Calculated properties

the Mg2Au9 (001) surface (space group C2/m, #12) (12.4 Å thick layer) was studied in PBEsol, where its electronic DOS in a window of about ±0.2 eV centered on the Fermi energy equals 0.310 states/eV per atom.
The (110) surface of Ti2Ni2GeSi (space group Pmc21) (9.7 Å film) was studied in PBEsol, where its electronic DOS in a window of about ±0.2 eV centered on the Fermi energy equals 0.861 states/eV per atom.
the Ag7Cu3 (110) surface (space group P4mm, #99) (6.0 Å thick layer) was studied in r2SCAN+SOC (remark: doubtful), where its electronic DOS in a window of about ±0.2 eV centered on the Fermi energy equals 0.286 states/eV per atom.
Within LDA (VWN), a (001) surface slab of Au3Cu2 (~13 Å slab cut parallel to the {111} planes of the tetragonal parent structure) (remark: doubtful) is found to have an electronic DOS in a window of about ±0.2 eV centered on the Fermi energy of 0.314 states/eV per atom.
Within r²SCAN, the YSc8 (110) surface (space group I4/mmm, #139) (6.9 Å thick layer) is found to have an electronic DOS in a window of about ±0.2 eV centered on the Fermi energy of 2.413 states/eV per atom.
the AuAg4In (11-20) surface (space group P3m1, #156) (7.4 Å thick layer) was studied in HSE06, where its electronic DOS in a window of about ±0.2 eV centered on the Fermi energy equals 0.275 states/eV per atom.
Within PBEsol, the (0001) surface of Pt2Cu (space group R-3m) (13.2 Å film) is found to have an electronic DOS in a window of about ±0.2 eV centered on the Fermi energy of 1.023 states/eV per atom.
the Ti3FeIr2 (101) surface (space group P4/mmm, #123) (5.6 Å thick layer) was studied in r2SCAN+rVV10 (remark: doubtful), where its electronic DOS in a window of about ±0.2 eV centered on the Fermi energy equals 0.562 states/eV per atom.
Within PBEsol, the TaIrCo (10-10) surface (space group P63/mmc, #194) (14.6 Å thick layer) is found to have an electronic DOS in a window of about ±0.2 eV centered on the Fermi energy of 0.751 states/eV per atom.
the MgRh2 (10-10) surface (space group P63/mmc, #194) (8.8 Å thick layer) was studied in HSE12, where its electronic DOS in a window of about ±0.2 eV centered on the Fermi energy equals 0.451 states/eV per atom.
BaCuSi (space group P-6m2, #187) was studied in r²SCAN, where its electronic DOS in a window of about ±0.2 eV centered on the Fermi energy equals 0.718 states/eV per atom and its average vF equals 3.984 10⁵ m/s.
A (10-11) surface slab of Zn4Al (~10 Å thick ({733} of the parent cubic lattice), outermost Zn replaced by Ag) was studied in r²SCAN (remark: doubtful), where its electronic DOS in a window of about ±0.2 eV centered on the Fermi energy equals 0.331 states/eV per atom.
Within PBEsol, TiMoC2 (space group R-3m, #166) is found to have an electronic DOS in a window of about ±0.2 eV centered on the Fermi energy of 0.324 states/eV per atom and an average vF of 5.389 10⁵ m/s.
Within optPBE-vdW, an ultrathin sheet of MoReS3Se (space group Cm, #8) (3 layers thick) is found to have an electronic DOS in a window of about ±0.2 eV centered on the Fermi energy of 0.506 states/eV per atom.
Within HSE06, the Sc4ZrNi5 (101) surface (space group P4/mmm, #123) (12.2 Å thick layer) is found to have an electronic DOS in a window of about ±0.2 eV centered on the Fermi energy of 0.541 states/eV per atom.
Within PBEsol, the W3CrB4 (100) surface (space group Imm2, #44) (6.1 Å thick layer) is found to have an electronic DOS in a window of about ±0.2 eV centered on the Fermi energy of 0.661 states/eV per atom.